Computed values

[DFT (PBEsol)] Lu₂YNa₃S₆ [C2/m]: B0 = 51 GPa
[PET-MAD-S 1.6 (machine-learned potential)] RuIrAgTi [P3m1] (remark: without LO-TO splitting): highest Γ-point phonon frequency = 215 1/cm